Calculated properties

Formula	Space group	System	measured	Theory	Remark	Result
Zr2AlN	P6_3/mmc	ε_biax = -2% in the (0001) plane	-	PBE	-	DOS within ~0.2 eV of EF 0.402 states/eV per atom; ΔE vs. the undeformed cell 12.18 meV per atom; ⟨σ∥⟩ (tension positive) -5.898 GPa
InF3	Pnma	-	InF3 (R-3c): band gap = 8.2 eV	PBE	-	calculated energy band gap 3.16 eV
ordered Cd0.6Hg0.4S0.6Se0.4	R3m	ε_biax = -1.5% in the (0001) plane	-	PET-MAD-S 1.6+D3(BJ) (machine-learned potential)	without LO-TO splitting	highest Γ-point phonon frequency 295 cm^-1
Sb2AsClI2	Pmc2_1	-	-	r2SCAN+D3(BJ)-ATM	-	calculated Eg (direct) 0.910 eV